* Mg6NPSb2 (Fm-3m): r2SCAN computed minimum direct band gap 1.098 eV
* alpha-B (R-3m), at 2.5 GPa: HSE06 computed minimum direct band gap 2.477 eV; vs observed: B (amorphous): smallest direct gap 2.08 eV (298 K, onset of direct absorption, tentative assignment, 0.37 um film, optical absorption)